Calculated properties

Compound	Space group	Case	measured	Method	Remark	Result
orthorhombic CN2OSe2	P2_12_12_1, no. 19	-	-	PET-OMat-S+D3(BJ) (machine-learned potential)	doubtful: it relaxed to a cell whose proportions differ from the given one's by over 8%	V/N 17.9 Å³ per atom
In4Ga3P3As4	R3m	at 4.5 GPa	-	DFT-HSE06	-	computed band gap 1.01 eV
trigonal AlInCr2O8	P-3m1, no. 164	-	-	DFT-HSE06	-	computed Eg^dir 2.159 eV; hole conductivity effective mass (directional harmonic mean) 1.552 m0
GeBiSbTe4	-	atomically thin sheet	-	DFT-PBEsol	-	me* 0.09 m0
tetragonal HfMn2AsP	P4/nmm, no. 129	-	-	MACE-MPA-0 (machine-learned potential)	-	transverse wave speed cT in a polycrystalline solid 2.154 km/s; θD from the mean sound velocity 297.5 K
rhombohedral SrBiFeZrO6	R3, no. 146	-	-	PET-OMat-S (machine-learned potential)	not the ground state	shear modulus (VRH average) 59.16 GPa; isotropic Young's modulus in the Voigt–Reuss–Hill (VRH) scheme 152.1 GPa; c11 226.7 GPa; c12 109.2 GPa; c13 61.98 GPa; c33 168.7 GPa
tetragonal RuO2	P4_2/mnm, no. 136	[110], [001] shear strain component = +4.5%	-	DFT-PBEsol	-	D(E) averaged from about 0.2 eV below to about 0.2 eV above EF 0.588 states/eV per atom; E(ε) − E(0) 7.480 meV/atom; τ 5.183 GPa
GeS2	I-42d	+2% biaxial strain in the (100) plane, other dimensions held	unstrained GeS2 (phase not stated): band gap = 3.4 eV	DFT-HSE06	-	computed band gap 3.81 eV